First-principles data

Q: What does r2SCAN meta-GGA give for Fe2TiSi [P4/mmm]?
A: The average Bader charge of Fe is -0.62 e, the average Bader charge of Ti is 1.34 e and the average Bader charge of Si is -0.10 e.